Calculated properties

GePSbZn [Cc] / MACE-MPA-0 (machine-learned potential) / Debye temperature ΘD from the average sound velocity 263.0 K
C2Sr [C2/m] / HSE06 / formation enthalpy -0.05 eV/atom [experiment: C2Sr (I4/mmm): formation enthalpy = -75 kJ/mol (298 K)]
Al2SeS [Cmme], 2 + 2 superlattice / r2SCAN / atomic volume 18.8 Å3/atom
GeSb2Se4, sheet / LDA (remark: doubtful: the gap is so narrow that the bands may be crossed or inverted) / calculated VBM–CBM gap 0.03 eV
CoMo2Rh [Pmmn] / SevenNet-0 (machine-learned potential) / arithmetic mean of the Voigt and Reuss shear moduli 28.05 GPa / Hill Young's modulus EH 81.31 GPa / max. Γ phonon freq. (computed cell) 223.9 cm⁻¹ / ν (Hill average) 0.449 / aggregate compressional wave velocity VP 5.381 km s⁻¹ / isotropic aggregate VS 1.635 km s⁻¹
AsPSnZn [P-4], 2/2 superlattice / MACE-MPA-0 (machine-learned potential) / atomic volume 24.7 Å3/atom
MgVIrZn [F-43m] / LDA / bulk modulus K 179 GPa
CaIn2Sb4Sr2 [C2/m] / HSE06 / calculated VBM–CBM gap 0.00 eV
AgBaGaLi [P21/m], 2/2 superlattice / WC / mean density of states in a window of roughly ±0.4 eV centred on EF 0.592 states/eV per atom
ordered Pd3Al0.5In0.5 [Fm-3m], 1/1 superlattice / LDA / calculated VBM–CBM gap 0.00 eV
Ni2PdPtSi2 [P4mm], 1/1 superlattice / HSE06 / formation enthalpy -0.78 eV/atom
ordered SrPt2Sn0.5Ge0.5Si [P-4m2], 1/1 superlattice / WC (remark: doubtful: it includes the strain energy of another functional's geometry) / formation enthalpy -0.88 eV/atom
Cu3NiPt4 [P4/mmm] / r2SCAN / mean density of states in a window of roughly ±0.4 eV centred on EF 0.781 states/eV per atom / degree of spin polarisation around EF -25.53 % / maximum spin magnetic moment on a single atom 1.121 μ_B / orbital moment m_orb of the most strongly magnetic element 0.065 μ_B
PtCu3 [I4/mmm] / PET-OMat-S (machine-learned potential) / atomic volume 12.9 Å3/atom
CaGa3Li [I-4m2] / AM05 / mean density of states in a window of roughly ±0.4 eV centred on EF 0.356 states/eV per atom
Pd2AlGa [P4/mmm], 3 + 3 superlattice / PBEsol / Debye temperature ΘD from the average sound velocity 291.7 K
PdPtGe [P63mc] / PBEsol / formation enthalpy -0.48 eV/atom
NiRhTa2 [Pmm2], 3/3 superlattice / LDA (remark: doubtful: it includes the strain energy of another functional's geometry) / formation enthalpy -0.28 eV/atom
ordered Hf0.5Ti0.5V2MoN2 [Pmn21], 2/2 superlattice / PET-OMAD-S (machine-learned potential) / formation enthalpy -0.94 eV/atom
MgAuB4 [P6/mmm], 1 + 1 superlattice / RPA@r2SCAN / formation enthalpy 0.25 eV/atom
Al2SbAs [Cmmm], 1 + 1 superlattice / PBEsol+D3(BJ) / hole effective mass mh* harmonically averaged over directions 0.362 m0 / 50th-percentile optical transition energy 3.869 eV
Ag2AlSr [Cmcm] / r2SCAN / crystallographic density Dx 5.769 g/cc / mean distance to the closest neighbouring atom 2.794 Å / cell length a 4.351 Å / b-axis length 11.66 Å / lattice constant c 7.496 Å / mean bond length at the Sr site for 19-fold coordination 3.719 Å
Ta6FeRu [C2/m], 2 + 2 superlattice / PBEsol / formation enthalpy -0.12 eV/atom
W2IrCo [P4/mmm] / PBEsol / mean density of states in a window of roughly ±0.4 eV centred on EF 0.599 states/eV per atom